Simulation summary

At the r2SCAN level, La2Ni9Zn in Cmmm shows a Fermi-level density of states of 0.71 per eV per atom. At the r2SCAN level, Ir5 Ti6 V1 in Cmmm shows a Fermi-level density of states of 0.45 per eV per atom. At the r2SCAN level, Nb5Si3 in I4/mcm shows a Fermi-level density of states of 0.47 per eV per atom. At the r2SCAN level, La2Pd3In5 in Cmc21 shows a Fermi-level density of states of 0.54 per eV per atom. At the r2SCAN level, Au1 Ga6 Ru5 in Immm shows a Fermi-level density of states of 0.28 per eV per atom. At the r2SCAN level, Ca1 Ge2 Pd5 Sr1 in P4/mmm shows a Fermi-level density of states of 0.45 per eV per atom. At the r2SCAN level, Ga1 La3 Ni1 in C2/m shows a Fermi-level density of states of 0.89 per eV per atom. At the r2SCAN level, Fe1 Mn1 Zr1 in Pm shows a Fermi-level density of states of 0.62 per eV per atom. According to r2SCAN, C1 Ge1 Sb1 Sc4 in Cmcm has a Fermi-level density of states of 0.68 per eV per atom. According to r2SCAN, Ag4 Au1 Sb1 in Pm has a Fermi-level density of states of 0.26 per eV per atom. At the r2SCAN level, Ba2 Ge4 Ir1 Rh3 in P-4m2 shows a Fermi-level density of states of 0.22 per eV per atom. According to r2SCAN, Ge4 Pt2 Rh1 in R-3m has a Fermi-level density of states of 0.34 per eV per atom.